Computed values

1. Hf0.5Zr0.5O2 in the polar orthorhombic Pca2_1 structure with Nb replacing 12.5% of the cations and 3.12% of the cation sites left empty for charge compensation, stress-free, one quasi-random Zr14Hf13Nb4O64 cell: r2SCAN (remark: not checked against measurements) average high-frequency dielectric constant ε_∞ 5.02